First-principles data

Calculations on trirutile WCr<sub>2</sub>O<sub>6</sub> (at T = 600 K) with r²SCAN+U yield a lattice component of thermal conductivity (κ<sub>l</sub>) of 11 W/(m K), a lattice thermal conductivity without isotope scattering of 11 W/(m K), a lattice thermal conductivity at a grain size of 100 nm of 7.1 W/(m K), a lattice heat diffusivity of 3.2 mm²/s, a C<sub>V</sub> per unit volume of 3.62 MJ/(m³ K) and a heat-capacity-weighted anharmonic phonon linewidth as a percentage of frequency of 2.1.